DFT results

Within LAK on r2SCAN geometries, an In atom (neighbours O at 2.10, 2.17, 2.21, 2.30 and 2.57 Å; nearest metal Zn at 3.05 Å; 1.95 Å from the defect) with the most spin in its sphere at an O vacancy holding one H (charge 0; as H on metal; the missing O was bonded to 2 In and 1 Zn; nearest metals In at 2.0 Å, In at 2.0 Å, Zn at 2.2 Å, Ga at 2.9 Å and Ga at 3.0 Å) in amorphous InGaZnO4 (remark: a learned potential made the glass; it may ionize in a larger cell; this form is never the stable one in HSE06) is found to have a s-orbital spin population in the atom's PAW sphere of 0.087 electrons, an atomic p spin population (PAW sphere) of 0.061 electrons and a l = 2 spin population in the atom's PAW augmentation sphere of 0.009 electrons.
An O atom (neighbours Ga at 1.83 Å (which has 4 O), Zn at 1.89 Å (3 O), Zn at 2.06 Å (4 O); 3.32 Å from the defect) at an O vacancy (charge 0; the missing O was bonded to 2 Ga and 1 Zn; nearest metals Ga at 1.2 Å, Ga at 1.5 Å, Zn at 2.7 Å, Ga at 3.5 Å and Zn at 3.6 Å) in amorphous Ga-Zn oxide (Ga:Zn = 2:1) (1 eV broadening, energy scale calibrated to ZnO's measured peak) was studied in LAK with a full core hole on r2SCAN geometries (remark: not checked against measurements; a learned potential made the glass; includes a lasting rearrangement of the glass), where its O K-edge XAS peak cross-section (1st of 3 peaks) equals 1.08 Mb, its σ_abs at O K-edge peak 2 of 3 equals 0.89 Mb and its σ_abs at the 3rd of 3 O K-edge peaks equals 0.41 Mb.
the reaction TiCpCl2* → TiCpCl* + Cl* on Si/Ti-terminated Ti5Si3(0001) was studied in harmonic transition-state theory on r2SCAN+rVV10//rev-vdW-DF2 (remark: the same calculation in rev-vdW-DF2 missed its lab check on barriers; run without spin, with rev-vdW-DF2's change with spin added; the program warned about an electronic state), where its log10 kb (s⁻¹ per site, unit coverages) at 300 °C equals 4.1.
Within PBEsol on r2SCAN geometries, Na diffusion via vacancies in NiSi₂ [Fm3̄m] (on Si's site, paired with a vacancy of Si) (remark: the same calculation in r2SCAN missed its lab check) is found to have an activation energy for diffusion with a frozen-in vacancy concentration of 1.31 eV.
Within r2SCAN on r2SCAN+rVV10 geometries, an N atom (bonded to 2 C and Zr; one of 2 alike) of intact adsorbed Zr(NMe2)4 on pristine NiSi(010) in the Pnma setting with b as the smallest lattice parameter (coverage 0.44 per nm²) (remark: the thin slab distorts; the surface is metastable, as it has a lower form; partly dissociated, with a bond stretched by over 18%) is found to have an initial-state Bader charge of N (no core hole) of -1.27 e, a QTAIM charge of N in the presence of the core hole, including the hole's charge of -1.20 e and a screening electrons gained by the adsorbate with the core hole (Bader count, which overstates charge transfer) of 0.55.
Within HSE06 on r2SCAN geometries, Si diffusion via vacancies in ZrC [Fm3̄m] (on C's site, paired with a vacancy of C) (remark: not checked against measurements; a hybrid on so coarse a k-mesh is unreliable in a metal; activation energies built on it missed their lab check) is found to have a 3D migration barrier of 2.40 eV and a highest saddle-point energy for solute jumps, relative to the most stable solute–vacancy pair of 2.40 eV.
Within r2SCAN ΔSCF on r2SCAN+rVV10 geometries, a C atom (bonded to H and 3 F) of intact adsorbed CHF3 on fluorinated monoclinic HfO2(-111), with 18.3 F per nm² (coverage 0.76 per nm²) (remark: its lab check passed, but had no case like this; the surface is metastable, as it has a lower form) is found to have an EB(C 1s) (adsorbate-free surface E_vac = 0, calibrated to one experimental line) of 298.79 eV.
Within r2SCAN on HSE06 geometries, interstitial Ir in alpha-quartz SiO2 [P3221] (charge +2, spin 1/2, about C1 symmetry, nucleus: Ir with 5 O at 2.01 to 2.47 Å, part of the defect and with the most spin) (remark: transition-metal guests' couplings missed their lab check; the orbital term is left out, and may be large; the isotropic part lacks core polarization; in a test radical the isotropic part was over 25% off the all-electron value) is found to have an anisotropic ¹⁹³Ir hyperfine constant b (A∥ = a + 2b) of 13.6 MHz.
Within r2SCAN, a regular Si-O bond near the interface of orthorhombic HfO2(100) on amorphous SiO2 (0.6 Å into the amorphous SiO2 from interface 1, total charge 0, reaction: among the atoms of Si-O + H2O, a step that breaks Hf-O, Hf-O and O-H and forms Hf-O and O-H) (remark: one path at one site in one model; not checked against measurements) is found to have a reaction energy, ΔE of 1.51 eV.
Within ωB97X-D3(BJ), the gas-phase protolysis Ga(C2H5)(NH2)2 + NH3 → Ga(NH2)3 + C2H6 is found to have a ΔS‡ (298 K, 1 bar, singlet path, vs. separated reactants) of -155.6 J/(mol K) and a ZPVE term in the enthalpy barrier for the singlet channel with respect to infinitely separated reactants of -3.9 kJ mol⁻¹.
An O atom (of a hydroxyl; neighbours Ga at 2.02 Å (which has 5 O), Ga at 2.03 Å (5 O); H at 0.973 Å; 0.97 Å from the defect) at interstitial H (charge -1; as a hydroxyl; nearest metals Ga at 2.3 Å, Ga at 2.5 Å, Ga at 2.6 Å, Ga at 2.7 Å and Ga at 2.9 Å) in amorphous In-Ga oxide (In:Ga = 1:5) was studied in r2SCAN (remark: such values missed their lab check; a learned potential made the glass; metals trap two of the electrons, and in HSE06 such forms are almost never as stable as charge +1; includes a lasting rearrangement of the glass), where its oxygen-17 quadrupolar coupling C_Q equals -5.66 MHz and its electric-field-gradient (EFG) asymmetry η equals 0.27.
Si_Nb at the 1/2⟨111⟩ edge dislocation in Nb [Im3̄m] (Burgers vector 1/2⟨111⟩, line along ⟨112⟩, glide plane (110), one defect per 8.0 Å of line) was studied in PBEsol, where its distance from the dislocation core center to the most stable site equals 0.8 Å.
Al(CH3CH(CH2)CH3)3 adsorbed on Al-terminated RuAl(100) precovered with 1.9 acac per nm² (1.61 nm² cell, acac: acetylacetonate) was studied in rev-vdW-DF2 (remark: this method missed its lab check on clean surfaces; it binds differently on the clean surface), where its E_ads − E_ads(clean surface), positive if weaker equals -0.17 eV.
Within HSE06 ΔSCF on r2SCAN+rVV10 geometries, a Si atom (in SiH3; bonded to 3 H, and to Si of the surface) of the adsorbed product of the step Si-H* + SiH3(NiPr2) → Si-SiH3* + HNiPr2 on H/Si₀.₅Ge₀.₅(100)-(2×1) with two H per dimer, one on each atom (coverage 0.82 per nm²) (remark: not checked against measurements; one random arrangement of the alloy; the product may have lower forms) is found to have a chemical shift of the silicon 2p3/2 binding energy relative to silicon bound to 3 H and N in SiH₃(NiPr₂) vapour of -1.66 eV.
Within r2SCAN, three-coordinated Si defect (2 × Si, 1 × O neighbors) near the interface of Si(001) with a SiO₂/HfO₂ stack, SiO₂ next to the Si (0.6 Å into the Si from interface 1, the upper (001) face of Si against SiO2, total charge 0, reaction: Si• + HF → Si-F + H) (remark: one path at one site in one model; not checked against measurements) is found to have a reaction energy at infinite separation of reactants and products of -0.13 eV.
a Si dangling bond with mixed back-bonding (two O, one Si) near SiO₂-covered Si(110) (1.4 Å into the amorphous SiO2 from interface 1, total charge 0, reaction: Si-Cl + H2O → Si-OH + HCl) was studied in HSE06 (remark: one path at one site in one model; not checked against measurements), where its reaction energy, ΔE equals 0.00 eV.